Formula, Space group, Case, Theory, Mean outward shift of the defect site's first shell of neighbours [Å], Largest shift of a host atom [Å]
Pt₄S₂Se₅Te, "P3m1, trigonal", "neutral S vacancy (VS) (site 1 of 2), 36 atoms/cell", r2SCAN+D3(BJ), 0.021, 0.132
Al₈InSr₅, "R-3m, rhombohedral", "neutral antisite In on the Sr sublattice (InSr) (18-fold site), 28 atoms/cell", DFT (r2SCAN), 0.006, 0.190
Chevrel-phase Mo₆YS₈, "R-3, rhombohedral", "neutral antisite Y on the Mo sublattice (YMo), 30 atoms/cell", DFT (r2SCAN), 0.083, 0.430
GaFe₂CrC, "P4/mmm, tetragonal", "neutral antisite Ga on the Fe sublattice (GaFe), 30 atoms/cell", DFT (r2SCAN), 0.054, 0.117